Simulation summary

| crystal | symmetry | system | method | remark | result |
|---|---|---|---|---|---|
| bulk Si (Fd-3m) containing Bi_Si defects at a site fraction of 0.781% (3.9×10²⁰ cm⁻³) | - | periodically repeated neutral dopants, lattice constants fixed at the undoped r2SCAN values, no SOC | LAK on r2SCAN geometries | the same calculation in HSE06 missed its lab check | Fermi energy referenced to the VBM 1.245 eV; electron Drude effective mass 0.347 m₀; unscreened plasma frequency 1.24 eV |
| amorphous mixed oxide of indium, gallium and zinc in the atomic proportions 1:1:4 | - | In atom (neighbours O at 2.08, 2.14, 2.14, 2.15 and 2.21 Å; nearest metal Zn at 3.12 Å; 4.02 Å from the defect) at an O vacancy (charge +1; the missing O was bonded to 1 Ga and 3 Zn; nearest metals Ga at 1.7 Å, Zn at 1.7 Å, Zn at 2.2 Å, Zn at 2.6 Å and Zn at 2.9 Å) | r2SCAN | not checked against measurements; a learned potential made the glass; this method's Ga and In couplings were 30 to 70% too small in two measured radicals; the isotropic part lacks core polarization; this form is never the stable one in HSE06 | Fermi contact term for ¹¹⁵In -18.1 MHz; smallest-magnitude eigenvalue of the In-115 hyperfine matrix -17.7 MHz; ¹¹⁵In hyperfine interaction along the principal axis of second-strongest coupling -18.2 MHz; ¹¹⁵In A-tensor principal value (largest by absolute value) -18.5 MHz |
| amorphous SiO2 surface with an OH density of 4.1 nm⁻² | - | reaction O-[C4H12NSi]* + Ru(EtCp)(NC4H4) → O-Ru(NC4H4)* + [C4H12NSi]EtCp (Ru(EtCp)(NC4H4) = (ethylcyclopentadienyl)(pyrrolyl)ruthenium) at a full inhibitor layer of bis(dimethylamino)dimethylsilane (bound by SiMe2(NMe2)2 + H* → SiC4H12N* + C2H7N; 2.1 per nm²), less one molecule per cell,, A = 1.45 nm² per cell | HSE06-D3(BJ)//r2SCAN+rVV10 | not checked against measurements; from a constrained structure, not a true saddle; one patch of a glass that a learned potential made; the reference layer relaxed to a lower form; the slab has a lower form | energy of the transition state with respect to the separated reactants 4.10 eV; barrier height measured from the adsorbed state 5.31 eV |
| amorphous mixed oxide of indium, gallium and zinc in the atomic proportions 1:2:1 | - | In atom (neighbours O at 2.04, 2.07, 2.12, 2.15 and 2.18 Å; nearest metal In at 3.14 Å; 2.37 Å from the defect) at an O vacancy (charge +2; the missing O was bonded to 2 In and 1 Ga; nearest metals In at 2.4 Å, Ga at 2.6 Å, Ga at 2.8 Å, In at 3.0 Å and Ga at 3.2 Å) | r2SCAN | not checked against measurements; a learned potential made the glass; without the cell's charged background, about 0.2 eV higher per unit of positive charge; with the core hole its sign may differ | In 1s BE shift (initial state only) vs. mean In BE of the defect-free film -0.07 eV; initial-state In 1s core-level binding energy shift relative to the same atom in the defect-free structure 0.39 eV |
| cubic silver (Ag) | Fm-3m | Ir substituting for Ag at the unstable stacking fault for 1/6[11-2] slip on (111) | r2SCAN | not checked against measurements | segregation energy at the site closest to the fault plane (negative = bound) 0.077 eV; ΔE_seg (most favorable site near the fault, negative = segregation favored) 0.000 eV; Δγ per 1% of sites (dilute random solution estimate) 3.3 mJ/m² |
| Si(100)-2×1 saturated with coadsorbed OH and H (one pair per dimer, all OH on one side of the row) | - | reaction O-H* + MgCp2 → O-Mg(C5H5)* + CpH (first ligand exchange), in-plane supercell area of 1.18 nm² | RPBE//r2SCAN+rVV10 | r2SCAN+rVV10 missed its lab check on barriers; a higher saddle may lie on the way | intrinsic activation energy (adsorbed state to transition state) 0.21 eV; barrier height measured from the separated reactants 0.89 eV; reverse activation energy relative to the adsorbed products 0.55 eV; overall E_a (max. rise from any state to a later state, incl. desorption) 0.89 eV |
| beta-silicon nitride | - | P_Si center, charge -2, spin 1/2, about C1 symmetry, nucleus: N with 2 Si at 1.73 Å and 1 P at 1.76 Å, 1.76 Å from the atom with the most spin | r2SCAN on HSE06 geometries | this charge is never the stable one; in a test radical the isotropic part was over 25% off the all-electron value | isotropic part of the nitrogen-14 hyperfine tensor 3.62 MHz; ¹⁴N dipolar HFCC A_dip (A∥ = A_iso + 2A_dip) 2.76 MHz |
| near-interface V_O at the 4H-SiC(0001)/Al2O3 interface | - | 5.4 Å from the Si-face 4H-SiC (0001) interface (interface 1) into the amorphous Al2O3, bonded to 3 Al | HSE06 | one site in one model | net spin moment, q = 0 0.00 Bohr magnetons; d(Al–Al), shortest across the vacancy in the 0 charge state 2.63 angstrom |
| the reaction CH3OH* → CH2OH* + H* on Mo/N-terminated β-Mo2N(001) | - | - | RPBE//rev-vdW-DF2 | - | transition-state energy relative to the adsorbed reactant 1.05 eV; E_TS − E(gas-phase reactant) 0.72 eV |
| clean (110) surface of molybdenum | - | Mo(CO)6 adsorbed on a full inhibitor layer of 1-octanethiol (bound by OctSH → C8H17S* + ½ H2; 5.9 per nm²), A = 1.54 nm² per cell | optB88-vdW//r2SCAN+rVV10 | not checked against measurements | energy of molecular adsorption, with negative values meaning bound -0.49 eV |
| the reaction CH3NH* → CH3* + NH* on Al-terminated γ-TiAl(110) | - | - | rev-vdW-DF2 | this method missed its lab check | transition-state energy relative to the adsorbed reactant 1.72 eV |
| a-InGaZnO4 (low density, 5.53 g/cc) | - | Ga atom (bonded to 4 O; 3.52 Å from the defect) at an O vacancy holding one H (charge -1; as H on metal; the missing O was bonded to 1 In, 1 Ga and 1 Zn; nearest metals Ga at 1.8 Å, Zn at 1.9 Å, In at 2.6 Å, Ga at 2.8 Å and Ga at 3.4 Å) | r2SCAN | such values missed their lab check; a learned potential made the glass; metals trap two of the electrons, and in HSE06 such forms are almost never as stable as charge +1 | ⁷¹Ga quadrupole coupling constant (C_Q) -14.0 MHz; quadrupolar asymmetry 0.41 |
| trifluoroacetylacetone (enol) adsorbed on amorphous HfO2 with 6.7 OH per nm² | - | coverage 0.84 per nm², intact | HSE06-D3//r2SCAN+rVV10 | not checked against measurements; one small patch, and a learned potential made the glass; at best metastable, as a reacted form is lower in r2SCAN+rVV10 | E_ads (negative for stable adsorption) -1.32 eV |
| gas-phase reaction Ga(CH3)3 + CH3OH → Ga(CH3O)(CH3)2 + CH4 | - | - | transition-state theory with Eckart tunneling on ωB97M-V//ωB97X-D3(BJ) | this method missed its lab check on rates | common logarithm of the limiting high-pressure reaction probability per collision at 100 °C -9.3; common logarithm of the limiting high-pressure reaction probability per collision at 200 °C -8.5; common logarithm of the limiting high-pressure reaction probability per collision at 300 °C -7.8; common logarithm of the limiting high-pressure reaction probability per collision at 400 °C -7.3 |
| gaseous PHF2 | - | name: difluorophosphine | B2GP-PLYP-D3(BJ)//ωB97X-D3(BJ) | not checked against measurements; the ion is at best metastable | adiabatic electron affinity E_ea 0.02 eV; VDE (anion) 2.61 eV |
| amorphous mixed oxide of indium, gallium and zinc in the atomic proportions 2:1:1 | - | In atom (neighbours O at 2.10, 2.12, 2.15, 2.30 and 2.44 Å; nearest metal Ga at 3.16 Å; 4.57 Å from the defect) at an O vacancy (charge +1; the missing O was bonded to 1 In, 1 Ga and 1 Zn; nearest metals Ga at 1.7 Å, In at 1.9 Å, Zn at 2.0 Å, Ga at 3.2 Å and Zn at 3.5 Å) | HSE06 on r2SCAN geometries | not checked against measurements; a learned potential made the glass; this method's Ga and In couplings were 30 to 70% too small in two measured radicals; the isotropic part lacks core polarization; this form is never the stable one in HSE06 | Fermi contact term for ¹¹⁵In 136 MHz; smallest-magnitude eigenvalue of the In-115 hyperfine matrix 130 MHz; ¹¹⁵In hyperfine interaction along the principal axis of second-strongest coupling 130 MHz; ¹¹⁵In A-tensor principal value (largest by absolute value) 149 MHz |